Calculated properties

Compound; Space group; Functional; Formation energy [eV atom⁻¹]
MgMn4Ge3; Cmcm; r2SCAN; -0.17
Cu3VO6; #2; r2SCAN+rVV10; -1.38